Calculated properties

Calculations on Sc5O2 in C2/c with r²SCAN yield a lattice constant a of 14.26 Å, a b lattice parameter of 5.536 Å, a unit-cell parameter c of 6.127 Å and a β angle of the conventional unit cell of 104.5 degrees.